Computed values

## C5H15NO7P2 (P-1)
r²SCAN+rVV10 shifted to the HSE06 gap results
energy at which direct absorption first reaches 1 per micrometre: 8.02 eV
theoretical absorption onset relative to the band gap: 0.24 eV
energy at which direct absorption first reaches 10 per micrometre: 8.56 eV
linear absorption coefficient (direct transitions, 589 nm): 0.00 per μm
maximum theoretical PV efficiency for a 0.5-micrometer-thick absorber (direct absorption only): 0.0 %

## RbK(BH4)2 (R-3m)
r²SCAN shifted to the HSE06 gap results
energy at which direct absorption first reaches 1 per micrometre: 7.61 eV
theoretical absorption onset relative to the band gap: 0.26 eV
energy at which direct absorption first reaches 10 per micrometre: 7.68 eV
linear absorption coefficient (direct transitions, 589 nm): 0.00 per μm
maximum theoretical PV efficiency for a 0.5-micrometer-thick absorber (direct absorption only): 0.0 %